Computed values

At the r2SCAN+rVV10 level, the reaction C3H8ClSi* → CH2* + C2H6ClSi* at a full inhibitor layer of chlorotrimethylsilane (bound by SiMe3Cl → SiC3H8Cl* + ½ H2; 2.5 per nm²) on clean Ru(0001) (1.57 nm² cell) (remark: some of the layer's molecules broke further as it was packed) shows a Si–C separation at the saddle point for the bond that breaks of 1.91 angstrom, a lower bound on ν_imag of the transition state of 92 cm^-1 and a zero-point energy (ZPE) correction to the activation barrier of -0.02 eV.
According to r2SCAN+rVV10, the reaction C4H12NSi* → CH3* + C3H9NSi* at a full inhibitor layer of bis(dimethylamino)dimethylsilane (bound by SiMe2(NMe2)2 → SiC4H12N* + C2H6N*; 1.3 per nm²) on pristine C54-TiSi2(001) (1.57 nm² cell) (remark: the slab has a lower form) has a Si–C separation at the saddle point for the bond that breaks of 2.24 angstrom, a lower bound on ν_imag of the transition state of 155 cm^-1 and a zero-point energy (ZPE) correction to the activation barrier of -0.06 eV.
At the r2SCAN+rVV10 level, the reaction C5H14NSi* → CH2* + C4H12NSi* at a full inhibitor layer of (dimethylamino)trimethylsilane (bound by SiMe3(NMe2) → SiC5H14N* + ½ H2; 2.0 per nm²) on clean W(110) (1.48 nm² cell) shows a Si–C separation at the saddle point for the bond that breaks of 2.07 angstrom, a lower bound on ν_imag of the transition state of 86 cm^-1 and a zero-point energy (ZPE) correction to the activation barrier of -0.01 eV.